| Formula | Symmetry | Case | Functional | Remark | Result | experiment |
|---|---|---|---|---|---|---|
| indium aluminum antimonide (In6AlSb7) | I-4m2, no. 119 | neutral vacant In site (site 3 of 3), 28-atom cell | DFT-HSE06 | - | calculated largest E_g near the Fermi energy 0.280 eV; calculated HOMO-LUMO gap 0.000 eV | - |
| hafnium germanide (HfGe2) | - | (100) film, about 8 Å thick, with Si for the outermost Ge | DFT-PBEsol | - | DOS near E_F (about ±0.2 eV) 0.715 states/eV per atom | - |
| ordered W0.5Mo0.5S0.25Se1.75 | P3m1, no. 156 | Fe atom occupying a W lattice site (site 2 of 2), 1 in 6 | r²SCAN+rVV10 | - | net μ_spin per cell 2 μB; maximum spin magnetic moment on a single atom 2.901 μB | - |
| Mg5Rh6Cu intermetallic | Immm, no. 71 | - | DFT-PBEsol | - | cell volume per atom 14.2 Å³ per atom | - |
| MgNi2In4 intermetallic | R-3m, no. 166 | - | PET-OMat-S (machine-learned potential) | - | cell volume per atom 21.2 Å³ per atom | - |
| Li1 Sb1 Se2 | I41/amd, no. 141 | - | DFT-PBEsol | - | enthalpy of formation -0.65 eV per atom | - |
| ordered Mg0.4Cd0.6Se0.6Te0.4 | Cm, no. 8 | neutral antisite Cd on the Te sublattice (next to 1 Cd and 3 Mg), 30-atom cell, from the pure elements | DFT (LDA) | doubtful: it includes the strain energy of another functional's geometry | E_f 3.63 eV | - |
| strontium gold nitride (Sr4Au2N) | I4/mmm, no. 139 | (1 0 0)-oriented surface, 12.6 Å film | HISS | - | work function φ 2.50 eV | - |
| calcium vanadium oxide (Ca6VO8) | Fm-3m, no. 225 | Y atom occupying a Ca lattice site, 1 in 12 | DFT-PBEsol | doubtful: the average over energy may be far from the value at the Fermi level itself, and can even change the other way | DOS near E_F (about ±0.4 eV) 0.257 states/eV per atom | - |
| Ru5PdGa6 intermetallic | Immm, no. 71 | - | DFT-PBEsol | - | θ_D^el 424.3 K | - |
| ordered Cs0.5Rb0.5Na2P | Pmm2, no. 25 | - | DFT-HSE06 | - | cell volume per atom 31.0 Å³ per atom | - |
| V4Mo | R-3m | (0001) surface, 17.4 Å film | vdW-DF2 | doubtful: it includes the strain energy of another functional's geometry | surface energy 2.81 J/m² | - |
| Al1 As3 B3 P1 | Pm, no. 6 | - | DFT-HSE06 | - | DOS near E_F (about ±0.4 eV) 0.008 states/eV per atom | - |
| calcium tin zinc oxide (CaSnZn2O4) | Pmm2, no. 25 | - | DFT-r2SCAN | - | cell volume per atom 16.0 Å³ per atom | - |
| Mg2Al3GaO8 | R-3m | - | SG4 | - | compression modulus 188 GPa | - |
| niobium iridium silicide (Nb2IrSi2) | P4/mbm, no. 127 | - | optB88-vdW | - | DOS near E_F (about ±0.2 eV) 0.856 states/eV per atom | - |
| Mo6 P1 S7 Sr1 | P1, no. 1 | middle pair | DFT-r2SCAN | doubtful: the cells may differ in a second way, such as a distortion that only some of them made, so their differences needn't come from the stated change | DOS near E_F (about ±0.4 eV) 0.439 states/eV per atom | - |
| Al2 As1 Ga4 Sb5 | P3m1, no. 156 | Bi atom occupying a Sb lattice site (site 3 of 5), 1 in 20 | DFT (LDA) | doubtful: it includes the strain energy of another functional's geometry | substitution energy 0.47 eV | - |
| 2H-GaS | - | Si atom occupying a S lattice site, 1 in 16 | DD-RSH-CAM | doubtful | calculated largest E_g near the Fermi energy 1.135 eV | undoped GaS (hexagonal, P63/mmc): band gap 2.59 eV (indirect) |
| calcium palladium arsenide (Ca3Pd2As4) | C2/m, no. 12 | neutral vacant As site (next to 2 As and 1 Pd), 36-atom cell, from the pure elements | rev-vdW-DF2 | doubtful: it includes the strain energy of another functional's geometry | E_f 0.84 eV | - |
| silver hafnium chloride (Ag2HfCl6) | - | Zn atom occupying an Ag lattice site in a sheet, 1 in 8 | r²SCAN+rVV10 | doubtful: it includes the strain energy of another functional's geometry | substitution energy 0.40 eV | - |
| ordered Cu3VS2Te0.5Se1.5 | Cm, no. 8 | - | DFT-r2SCAN | doubtful | conduction-band effective mass 1.61 m_e | - |
| titanium niobium tantalum carbide (TiNb2TaC4) | P4/mmm, no. 123 | neutral vacant C site (next to 4 Nb and 2 Ta), 32-atom cell | vdW-DF3-opt1 | - | DOS near E_F (about ±0.4 eV) 0.335 states/eV per atom | - |
| argutite (GeO2) | - | vanadium atom occupying a Ge lattice site, 1 in 8 | DFT-HSE06 | doubtful: it includes the strain energy of another functional's geometry | substitution energy -2.65 eV | - |
| strontium palladium silicide (SrPd2Si2) | I4/mmm, no. 139 | - | DFT-r2SCAN | - | cell volume per atom 18.5 Å³ per atom | - |
| rock salt SrO | - | As atom occupying an O lattice site, 1 in 16 | DFT-r2SCAN | - | cell length a 5.259 angstrom; mean dopant-site bond length (CN = 6) 2.841 angstrom; change in cell volume per atom 5.292 % | - |
| Hf2Co2In intermetallic | - | (100) film, about 7 Å thick (on the ordered crystal's own axes) | rev-vdW-DF2 | - | DOS near E_F (about ±0.2 eV) 0.801 states/eV per atom | - |
| scheelite-type CaMoO4 | I41/a | Er substituting for Mo, 1 in 8 | DFT-HSE06 | - | calculated HOMO-LUMO gap 0.000 eV; net μ_spin per cell 6 μB; maximum spin magnetic moment on a single atom 3.360 μB | - |
| D0c Pt3Al | - | vanadium atom occupying an Al lattice site, 1 in 8 | DFT-PBEsol | - | DOS near E_F (about ±0.4 eV) 0.549 states/eV per atom | - |
| ordered CdS0.375Se0.625 | P3m1, no. 156 | Br atom occupying a Se lattice site (site 2 of 5), 1 in 15 | DFT-PBEsol | doubtful | calculated largest E_g near the Fermi energy 0.321 eV | - |
| Zr3MoRh2 intermetallic | P4/mmm, no. 123 | neutral vacant Rh site, 24-atom cell, from the pure elements | PET-OMat-S (machine-learned potential) | - | E_f 2.41 eV | - |
| manganese gold nitride (Mn3AuN) | Pm-3m, no. 221 | As atom occupying a N lattice site, 1 in 8 | r²SCAN+rVV10 | not the ground state | DOS near E_F (about ±0.4 eV) 0.293 states/eV per atom; spin polarization around the Fermi energy -15.80 %; net μ_spin per cell 87.96 μB; maximum spin magnetic moment on a single atom 3.554 μB | - |